Simulation summary

With HSE06, we obtain for near-interface As_In in a HfO2/InAs(001) stack with an In-terminated InAs surface (3.5 Å into the InAs from interface 2, the lower cation-terminated (001) face of InAs against HfO2, at a site bonded to 4 As) (remark: one site in one model; this method missed its lab check) an effective U for charge state +1 of -0.13 eV.
Calculations on the etch step (*Ge)2(*GeH)Ge• + NF3(g) → (*Ge)2(*GeH)GeF + NF2(g) (the dangling bond taking F from NF3) on H/Ge(100)-(2×1) with H-Ge-Ge-H dimers (periodic slab with a lateral area of 1.28 nm²) with transition-state theory on RPBE//r2SCAN+rVV10 (remark: r2SCAN+rVV10 missed its lab check on barriers; semilocal DFT tends to lower or remove radicals' barriers) yield a log10 of the rate of passage through the TS in s⁻¹ per free site from the gas-phase reactant at 1 Torr and 25 °C of -0.1, a log10 of the rate of passage through the TS in s⁻¹ per free site from the gas-phase reactant at 1 Torr and 250 °C of 1.3 and a log10 of the rate of passage through the TS in s⁻¹ per free site from the gas-phase reactant at 1 Torr and 600 °C of 2.3.
Calculations on Bi_Zr in monoclinic zirconium(IV) oxide (charge 0, spin 1/2, about C1 symmetry, nucleus: O with 3 Zr at 2.13 to 2.26 Å and 1 Bi at 2.35 Å, 2.35 Å from the atom with the most spin) with HSE06 (remark: this charge is never the stable one) yield a principal component of A(¹⁷O) with the smallest absolute value of -17.5 MHz, a ¹⁷O principal hyperfine coupling constant (middle by magnitude) of -17.6 MHz, a largest-magnitude principal value of the ¹⁷O hyperfine tensor of -47.0 MHz and a core spin-polarisation contribution to A_iso(¹⁷O) of 7.83 MHz.
With rev-vdW-DF2, we obtain for NH2(ads) on Rh(211) (1.7 CH3C5H4/nm² preadsorbed) (simulation cell of 1.78 nm² in the surface plane) (remark: the layer has a lower arrangement that the search missed) a net adsorbate charge (Bader partitioning of the electron density) of -0.28 e, a change in work function due to adsorption of -0.17 eV and a highest harmonic vibrational frequency of the adsorbate of 3442 1/cm.